* pristine Ir(111), band of the skeletal bend at N bonded to two C and two Ir (mixed with the skeletal bend at Ir bonded to 9 Ir and N; the 3rd highest in wavenumber of 3 such; one mode per cell) at the reacting site after the step Ti(NMe2)4 → Ti(NMe2)3* + NMe2*, cell area 1.0 nm²: r²SCAN+rVV10 (remark: the product may have lower forms) contrib. of named motion to band 46 %
* otherwise hydrogen-covered silicon (110) face, band of the wag of GeH2 bonded to Ge and Si (mixed with the bend of SiH bonded to three Si; one mode per cell) at the reacting site after the step Ge2H6(g) → Ge2H5* + H* (at two bonded surface atoms (bare Si and bare Si)), cell area 1.3 nm²: r²SCAN+rVV10 (remark: the product may have lower forms) contrib. of named motion to band 47 %
* pristine W(110), band of the umbrella of CH3 bonded to C (mixed with the scissor of CH2 bonded to C and Ru; C-C stretch of CH2 bonded to C and Ru; the lower in wavenumber of 2 such; one mode per cell) at the reacting site after the step Ru(dmbd)(CO)3 → Ru(dmbd)(CO)2* + CO* (dmbd = 2,3-dimethylbutadiene), cell area 1.1 nm²: r²SCAN+rVV10 (remark: the product may have lower forms) contrib. of named motion to band 36 %
* β-Si$_3$N$_4$(0001) with NH$_2$ and NH coverages of 6.0 and 6.0 nm⁻², band of the antisymmetric Mo-F stretch of F bonded to Mo (mixed with the motion of the slab's own bonds; 2 modes per cell) at the reacting site after the step N-H* + MoF6 → N-MoF5* + HF, cell area 1.5 nm²: r²SCAN+rVV10 (remark: other bonds also changed, which the equation doesn't show; the product may have lower forms; less sure, as it couples to atoms that were held) contrib. of named motion to band 40 %
* pristine Co(0001), band of the symmetric Co-Mo stretch of Mo bonded to three Cl, five Co and O (mixed with the motion of the slab's own bonds; one mode per cell) at the reacting site after the step MoOCl4 → MoOCl3* + Cl*, cell area 0.8 nm²: r²SCAN+rVV10 (remark: the product may have lower forms; less sure, as it couples to atoms that were held) contrib. of named motion to band 42 %
* hydroxylated hexagonal La2O3(0001), with 10.0 OH per nm², band of the bend of OH bonded to three La (mixed with the bend of OH bonded to Hf and two La; the 3rd highest in wavenumber of 4 such; 6 modes per cell) at the reacting site before the step O-H* + O-HfCl3* → (O)2HfCl2* + HCl (earlier: HfCl4 binds at O-H and loses Cl as HCl), 1.2 nm² cell: r²SCAN+rVV10 (remark: one of several forms of this termination) contrib. of named motion to band 72 %
* α-cristobalite SiO$_2$(101) slab bearing 4.9 single silanols (≡Si-OH) per square nanometer of surface, band of the Hf-O stretch of O bonded to Hf and Zr (mixed with the Zr-O stretch of O bonded to Hf and Zr; one mode per cell) at the reacting site after the step Zr-O-H* + HfCl4 → Zr-O-HfCl3* + HCl (earlier: ZrCl4 binds at O-H and loses Cl as HCl, then H2O replaces the grafted group's Cl with OH, releasing HCl (three times)), cell area 1.6 nm²: r²SCAN+rVV10 (remark: the product may have lower forms; less sure, as it couples to atoms that were held) contrib. of named motion to band 40 %
* OH-terminated α-Al$_2$O$_3$(0001) with 15.3 bridging OH nm⁻², band of the bend of OH bonded to three Al (the lower in wavenumber of 2 such; one mode per cell) at the reacting site after the step O-SiMe3* + AlMe3 → O-AlMe2* + SiMe4 (earlier: SiMe3(NMe2) binds at O-H and loses NMe2 as HNMe2), cell area 1.4 nm²: r²SCAN+rVV10 (remark: the product may have lower forms; less sure, as it couples to atoms that were held) contrib. of named motion to band 77 %
* Ge(100)-(2×1):H with one H bonded to each Ge of every dimer, band of the rock of CH3 bonded to C (mixed with the rock of CH3 bonded to N; C-C stretch of CH3 bonded to C; the highest in wavenumber of 3 such; 2 modes per cell) at the reacting site after the step Ge-H* + Hf(NEtMe)4 → Ge-Hf(NEtMe)3* + HNEtMe, cell area 1.3 nm²: r²SCAN+rVV10 (remark: the product may have lower forms) contrib. of named motion to band 43 %
* hydroxylated monoclinic HfO$_2$(-111) slab carrying 2.3 bridging and 2.3 terminal OH groups per square nanometer, band of the bend of OH bonded to two Hf (mixed with the Hf-O stretch of OH bonded to two Hf; the 4th highest in wavenumber of 4 such; one mode per cell) at the reacting site after the step O-H* + O-Hf(OH)3* → (O)2Hf(OH)2* + H2O (earlier: HfCl4 binds at O-H and loses Cl as HCl, then H2O replaces the grafted group's Cl with OH, releasing HCl (three times)), cell area 1.3 nm²: r²SCAN+rVV10 (remark: the product may have lower forms; less sure, as it couples to atoms that were held) contrib. of named motion to band 43 %